Calculated properties

clean InP(110), recoil ejection of P from the surface, θ = 50° from the outward normal, φ random over open azimuths, P with 3 P-In surface bonds sitting 0.01 Å beneath the highest atom, 1.47 nm² cell, T = 0 K by r2SCAN molecular dynamics (remark: not checked against measurements) → estimated kinetic energy remaining in the outward motion of P once free of the surface, given a recoil of 6.967 eV 0.04 eV, estimated kinetic energy remaining in the outward motion of P once free of the surface, given a recoil of 7.362 eV 0.39 eV, estimated kinetic energy remaining in the outward motion of P once free of the surface, given a recoil of 12.27 eV 3.77 eV